At the DFT (PBEsol) level, F diffusion along the Σ5 (001) twist grain boundary in fcc Ir (remark: the same calculation in r2SCAN missed its lab check) shows a segregation energy from the energetically most favorable site in bulk iridium (negative if exothermic) of -1.49 eV.